Calculated properties

Task: estimate the PBEsol on HSE06 geometries result for a substitutional vanadium dopant in cubic diamond (C) (charge -1, spin 1, about Td symmetry, nucleus: C with 4 C at 1.52 to 1.54 Å, 5.06 Å from the atom with the most spin, mean of 12 alike).
Answer: ¹³C Fermi contact term a 1.32 MHz, ¹³C anisotropic hyperfine parameter b (A∥ = a + 2b) 0.10 MHz and Voronoi spin population of the atom 0.001 electrons

Task: estimate the PBEsol on HSE06 geometries result for a complex of a C-on-Si antisite defect and a C-on-Si antisite defect in 4H-SiC (4H polytype, charge +1, spin 1/2, on the quasi-cubic site of Si and the quasi-cubic site of Si, about C1 symmetry, nucleus: C with 4 C at 1.56 to 1.67 Å, part of the defect, 1.56 Å from the atom with the most spin).
Answer: ¹³C Fermi contact term a -17.7 MHz, ¹³C anisotropic hyperfine parameter b (A∥ = a + 2b) 0.87 MHz and Voronoi spin population of the atom 0.001 electrons